| Compound | Space group | Functional | Result |
|---|---|---|---|
| Sc2NiAl4Si2 | I4/mmm | r2SCAN | stiffness coefficient c11 200 GPa; stiffness coefficient c12 57.1 GPa; stiffness coefficient c13 61.2 GPa; stiffness coefficient c33 227 GPa; stiffness coefficient c44 62.5 GPa; stiffness coefficient c66 71.2 GPa |
| Co2 Ir2 Ru1 | P-3m1 | r2SCAN | stiffness coefficient c11 570 GPa; stiffness coefficient c12 197 GPa; stiffness coefficient c13 142 GPa; stiffness coefficient c33 536 GPa; stiffness coefficient c44 136 GPa; stiffness coefficient c14 18.5 GPa |
| MoP2 | C2/m | r2SCAN | stiffness coefficient c11 414 GPa; stiffness coefficient c12 63.2 GPa; stiffness coefficient c13 125 GPa; stiffness coefficient c22 315 GPa; stiffness coefficient c23 104 GPa; stiffness coefficient c33 376 GPa |
| Hf1 Se1 Te1 | C2/m | r2SCAN+rVV10 | stiffness coefficient c44 32.2 GPa; stiffness coefficient c55 18.9 GPa; stiffness coefficient c66 19.0 GPa; stiffness coefficient c15 -1.4 GPa; stiffness coefficient c25 -6.7 GPa; stiffness coefficient c35 -23.1 GPa |
| NH4VP2O7 | P21/c | r2SCAN+U | stiffness coefficient c11 86.1 GPa; stiffness coefficient c12 37.6 GPa; stiffness coefficient c13 30.3 GPa; stiffness coefficient c22 119 GPa; stiffness coefficient c23 27.6 GPa; stiffness coefficient c33 155 GPa |
| Nb7 Pt1 | R-3m | r2SCAN | stiffness coefficient c11 281 GPa; stiffness coefficient c12 144 GPa; stiffness coefficient c13 151 GPa; stiffness coefficient c33 291 GPa; stiffness coefficient c44 73.9 GPa; stiffness coefficient c14 10.8 GPa |
| B6 Ca3 Rh8 | Fmmm | r2SCAN | stiffness coefficient c44 87.1 GPa; stiffness coefficient c55 89.3 GPa; stiffness coefficient c66 85.5 GPa |
| post-perovskite NaIrO3 | - | r2SCAN | stiffness coefficient c11 382 GPa; stiffness coefficient c12 49.5 GPa; stiffness coefficient c13 43.2 GPa; stiffness coefficient c22 118 GPa; stiffness coefficient c23 64.1 GPa; stiffness coefficient c33 306 GPa |